Calculated properties

[r2SCAN+rVV10] β-Si3N4(0001) with 6.0 NH2/nm² and 6.0 NH/nm², band of the antisymmetric Si-N stretch of NH bonded to two Si (one mode per cell) at the reacting site before the step Ru(dmbd)(CO)3 → Ru(dmbd)(CO)2* + CO (dmbd = 2,3-dimethylbutadiene), 1.5 nm² per periodic cell (remark: such values missed their lab check in r2SCAN+rVV10; less sure, as it couples to atoms that were held): ν̃_harm = 949 cm⁻¹
[r²SCAN] amorphous 10:1:1 indium-gallium-zinc oxide, In atom (with a share of the trapped electrons; neighbours O at 2.07, 2.09 and 2.20 Å; nearest metal In at 2.86 Å; 1.93 Å from the defect) at an O vacancy (charge 0; the missing O was bonded to 4 In; nearest metals In at 1.5 Å, In at 1.9 Å, In at 2.4 Å, In at 2.6 Å and In at 3.7 Å) (remark: a learned potential made the glass; includes a lasting rearrangement of the glass): s-electron gain inside the atomic sphere vs. the same atom with no defect = 0.14
[RPBE//r2SCAN+rVV10] alpha-cristobalite SiO2 (101) surface, single silanol coverage 4.9 /nm², reaction O-Fe(C5H5)* + O3 → O-Fe(C5H5O3)* (oxidant's insertion; following O-H* + FeCp2 → O-Fe(C5H5)* + CpH; the grafted Fe is bonded to one O and one OH of the surface), in-plane supercell area 1.63 nm² (remark: not checked against measurements): pre-reaction adsorption energy, negative when bound = -0.25 eV, reaction energy with the separated reactants as the zero of energy, to the product = -0.36 eV, reaction energy relative to the separated reactants, product at the best site found = -0.69 eV
[rev-vdW-DF2] AlClI2* dissociating to AlClI* + I* on Al/Cu-terminated η2-CuAl(001) (b < c < a) (remark: this method missed its lab check): activation energy (E_a) relative to the adsorbed reactant state = 0.37 eV, TS energy vs. gas-phase reactant = -2.07 eV
[r2SCAN molecular dynamics] (100) surface of molybdenum, initially bare, with 7.6 fluorine atoms added per square nanometer, recoil ejection of MoF from the surface, recoil of 8.575 eV along the outward normal given to the entire MoF group with the ligands it shares with neighbours, 9 Mo–Mo, 1 Mo–F and 1 F–Mo surface bonds, Mo 1.52 Å beneath the top atom, cell area 0.79 nm², 0 K, one trajectory: increase in potential energy at t = 165.95 fs = 6.54 eV, increase in potential energy at t = 201.91 fs = 7.09 eV, increase in potential energy at t = 244.41 fs = 6.85 eV
[rev-vdW-DF2//r2SCAN+rVV10] otherwise clean AlAs(110), reaction SiH3* → SiH2* + H* (decomposition of an adsorbed fragment; the group's H moves to a surface Al atom that is two bonds from its site, and its Si atom bonds to a surface As atom that is three or more bonds from its site) at two bonded surface atoms (Al-SiH3 and As-H), 1.36 nm² cell (remark: not checked against measurements): ΔE = 0.02 eV, reaction energy (to the product, at the best site found) = -0.14 eV
[r²SCAN] Ga-Zn-O in the amorphous phase (Ga:Zn at. ratio 1:2), O atom (of a hydroxyl; neighbours Ga at 1.99 Å (which has 3 O), Zn at 2.01 Å (4 O), Zn at 2.08 Å (4 O); H at 1.033 Å; 1.03 Å from the defect) at interstitial H (charge -1; as a hydroxyl; nearest metals Ga at 2.4 Å, Zn at 2.5 Å, Zn at 2.5 Å, Zn at 2.7 Å and Zn at 2.7 Å) (remark: not checked against measurements; a learned potential made the glass; metals trap two of the electrons, and in HSE06 such forms are almost never as stable as charge +1; includes a lasting rearrangement of the glass; without the cell's charged background, about 0.2 eV higher per unit of positive charge; with the core hole its sign may differ): initial-state O 1s binding energy relative to the average for oxygen in the defect-free film = 0.67 eV, O 1s binding energy shift in the initial-state approximation, relative to the same atom without the defect = 1.28 eV
[r2SCAN+rVV10 on rescaled rev-vdW-DF2 geometries] substitutional Pd at a site 2.2 Å below the Rh(111) surface (remark: the same calculation in rev-vdW-DF2 missed its lab check on pure metals; the slab may have a lower magnetic state): formation energy of substitutional Pd on the Rh site (referenced to the elemental solids) = 0.34 eV, segregation energy relative to the equivalent site 4.3 Å below the surface (negative if this site is favored) = 0.01 eV
[HISS] Al on Si's site with added H near the interface of nitrided SiO2 on 4H-SiC(11-20), 2.1 Å on the 4H-SiC side of interface 1 (remark: one site in one model; the passivant doesn't stay bonded at the defect; its depth differs with its charge; not checked against measurements): H binding energy at fixed charge state q = -1 (free-atom reference, positive = bound) = -0.35 eV
[r2SCAN+rVV10] polar orthorhombic (Pca21) HfO2 with La on 6.25% of the cation sites and P on 6.25% of the cation sites, fully relaxed Hf28La2P2O64 supercell, one special quasi-random structure (remark: the polar phase is strongly distorted): CN_eff(O) = 2.9, mean bond length of oxygen atoms = 2.049 Å
[r2SCAN+rVV10] hydroxylated rutile SnO2(110), with 4.7 terminal OH and 4.7 bridging OH per nm², reaction O-Sn(OMe)3* + H2O → O-Sn(OH)(OMe)2* + MeOH (co-reactant's ligand exchange; following O-H* + Sn(OMe)4 → O-Sn(OMe)3* + MeOH; the grafted Sn is bonded to one O and one OH of the surface), A_cell = 1.29 nm² (remark: sensitive to the slab's thickness; the starting surface has a lower form): ZPE(TS) − ZPE(adsorbed reactants) = -0.12 eV, zero-point energy of the transition state relative to that of the isolated reactants = 0.01 eV, ΔZPE_ads (pre-reaction state) = 0.13 eV, change in zero-point energy from isolated reactants to isolated products = 0.04 eV
[r2SCAN molecular dynamics] rearranged form of amorphous Al2O3 with F, one impact of a neutral 15 eV Ar atom, incident along the normal, aimed at a point 0.1 Å from the highest Al atom, on a line that passes 0.84 Å from F 1.3 Å above the top and 0.10 Å from Al at the top, slab at 0 K, depths below the host's highest atom, negative above it (remark: one trajectory, not a mean; a learned potential made the glass): increase in potential energy at t = 1.3 fs = -0.02 eV, increase in potential energy at t = 8.9 fs = 0.11 eV, increase in potential energy at t = 16.7 fs = 1.42 eV, increase in potential energy at t = 23.5 fs = 4.20 eV, increase in potential energy at t = 25.5 fs = 4.26 eV, increase in potential energy at t = 37.2 fs = 1.90 eV
[r2SCAN ΔSCF on r2SCAN+rVV10 geometries] bare m-HfO2(-111) surface, C atom (bonded to O and Co, and to O of the surface) of intact adsorbed dicobalt hexacarbonyl tert-butylacetylene, coverage 0.76 × 10¹⁴ cm⁻² (remark: not checked against measurements; at best metastable, as a reacted form is lower; less sure, as electrons probably drifted into a level that the hole pulls down): core-level C 1s binding-energy shift (relative to C bonded to O and Co in gaseous CCTBA, a mean over 6 such atoms) = -0.95 eV, final-state (screening) part of the C 1s shift (relative to C bonded to O and Co in gaseous CCTBA, a mean over 6 such atoms) = -1.30 eV
[optB86b-vdW on r2SCAN geometries] intermetallic PtAl2 [Fm-3m, No. 225], Mg diffusing by the vacancy mechanism, Al-substitutional, in a pair with V_Al, rich limits at Δμ_i = 0 or zero vacancy formation energy, whichever is reached first, without other compounds (remark: the same calculation in r2SCAN missed its lab check; diffusion in real samples may be far faster): activation energy of diffusion with equilibrium vacancies, Pt-rich = 1.83 eV, activation energy of diffusion with equilibrium vacancies, Al-rich = 3.16 eV
[RPBE//rev-vdW-DF2] the reaction AlHI2* → AlHI* + I* on Al/Cu-terminated θ-CuAl2(101) (remark: this method puts whole depositions too far uphill): ΔE of reaction with adsorbates at infinite separation = -0.27 eV
[r2SCAN+rVV10//rev-vdW-DF2] Ti(CH3)Cl3* → Ti(CH3)Cl2* + Cl* on Ti-precovered, Al-terminated Al3Ti(110) (17.9 Ti/nm²), slab cell with a surface area of 1.4 nm² (remark: the same calculation in rev-vdW-DF2 missed its lab check on clean surfaces' barriers; the surface itself rearranges; the program warned about an electronic state; the clean surface was searched harder than the layer): transition-state energy relative to that on the clean surface, both referenced to the gas phase = -4.95 eV